Q: What does r2SCAN meta-GGA give for Nb3S6Y (10-11) (P63/mcm, No. 193) (top layer a half-occupied layer of Nb, then S, S, Nb, S and Y)?
A: The tensile surface stress averaged over directions is 1.1 N/m.

Task: estimate the r2SCAN meta-GGA result for antiperovskite AgMn3N (111) (top layer a half-occupied layer of N, then Mn3Ag).
Answer: tensile surface stress averaged over directions -0.1 N/m

Q: What does r2SCAN meta-GGA give for the (10-12) surface of BaCu2GeS4 (P3121) (ending in CuS2 over Ge)?
A: The tensile surface stress averaged over directions is 0.0 N/m.

Q: What does r2SCAN meta-GGA give for AgPd3Pt2 (100) (P4/mmm, No. 123) (top layer a half-occupied layer of Pd, then Pt2Ag)?
A: The tensile surface stress averaged over directions is 1.7 N/m.